Task: estimate the DFT-HSE06 result for a Sb atom occupying an Y lattice site in YAl3N4 in Cm, no. 8 (chemically ordered alloy) (remark: a charge may not be stable; the host's gap may be too narrow).
Answer: charge-state transition level (+/2+) referenced to the VBM 2.63 eV, charge-state transition level (+/2+) under the CBM 1.11 eV, charge-state transition level (0/+) referenced to the VBM 2.74 eV and charge-state transition level (0/+) under the CBM 1.00 eV

Q: What does r2SCAN+rVV10 + SOC give for C interstitial inside the layer of free-standing monolayer 2H-MoS2 (remark: the same atoms are lower as another defect; such values missed their lab check)?
A: The charge-state transition level (+/2+) referenced to the VBM is 0.20 eV, the charge-state transition level (+/2+) under the CBM is 1.53 eV, the position of the +2/+1 defect transition level relative to E_vac is -5.92 eV, the charge-state transition level (0/+) referenced to the VBM is 0.05 eV, the charge-state transition level (0/+) under the CBM is 1.68 eV and the position of the +1/0 defect transition level relative to E_vac is -6.07 eV.